First-principles data

At the PBEsol level, a thin (110)-oriented layer of Rh (metallic rhodium) (thickness ≈ 8 Å, Fe substituted for the outermost Rh) shows a workfunction of 4.2 eV.
According to PBE, a (112̄0)-oriented surface of MoN₂Ta (P6₃/mmc, #194) (thickness t = 7.3 Å) has a workfunction of 4.0 eV.
According to r2SCAN, B1 magnesium selenide has a volume of 20 Å³/atom.
At the PBE level, a (100)-oriented surface of NiSi₂Zr (Pmn2₁, #31) (thickness t = 3.8 Å) (remark: doubtful: it includes the strain energy of another functional's geometry) shows a surface energy of 1.6 J/m^2.